{"compound": "RuSn2", "space_group": "I4/mcm", "method": "r2SCAN-L", "ΔH_f [eV/atom]": -0.08}